First-principles data

Q: What does GGA-PBE give for ZrSnTe$_4$ (space group P2/m, monoclinic)?
A: The density of states within about 0.2 eV of the Fermi level is 0.460 states/eV per atom.

Q: What does LDA give for the (311) facet of fcc copper (10.7 Å film)?
A: The density of states within about 0.2 eV of the Fermi level is 0.290 states/eV per atom.

Task: estimate the GGA-PBE result for the (010) facet of ordered CoSi$_{0.25}$Ge$_{0.75}$ (space group Cm, monoclinic) (5.5 Å film).
Answer: density of states within about 0.2 eV of the Fermi level 0.921 states/eV per atom

Task: estimate the GGA-PBEsol result for the (001) facet of C11b niobium disilicide (4.1 Å film).
Answer: density of states within about 0.2 eV of the Fermi level 0.766 states/eV per atom

Task: estimate the WC result for a (110) film of CoPt (about 11 Å thick, with Al for the outermost Pt).
Answer: density of states within about 0.2 eV of the Fermi level 1.308 states/eV per atom and largest spin moment on one atom 1.736 μB

Task: estimate the GGA-PBE result for a 2D sheet of Bi2Te3-type indium(III) telluride (2 layers).
Answer: density of states within about 0.2 eV of the Fermi level 0.340 states/eV per atom

Task: estimate the GGA-PBE result for rock-salt HfN (space group Fm-3m).
Answer: density of states within about 0.2 eV of the Fermi level 0.303 states/eV per atom and mean Fermi velocity 10.88 10⁵ m/s

Q: What does GGA-PBE give for the (100) facet of MgAg$_3$ (space group I4/mmm, tetragonal) (8.2 Å film) (remark: doubtful)?
A: The density of states within about 0.2 eV of the Fermi level is 0.322 states/eV per atom.

Q: What does GGA-PBE give for the (100) facet of ordered W$_{0.5}$Mo$_{0.5}$Si$_2$ (space group C2/m, monoclinic) (11.7 Å film)?
A: The density of states within about 0.2 eV of the Fermi level is 0.357 states/eV per atom.

Task: estimate the GGA-PBEsol result for the (10-10) facet of Zr$_3$C$_2$N (space group P6$_3$22, hexagonal) (9.7 Å film).
Answer: density of states within about 0.2 eV of the Fermi level 0.437 states/eV per atom

Q: What does LDA give for a (100) film of NiGe (about 8 Å thick, with Al for the outermost Ge)?
A: The density of states within about 0.2 eV of the Fermi level is 0.546 states/eV per atom.

Q: What does GGA-PBE give for a (110) thin film of LiAg (about 13 Å thick, with Zr for the outermost Li) (remark: doubtful)?
A: The density of states within about 0.2 eV of the Fermi level is 0.623 states/eV per atom.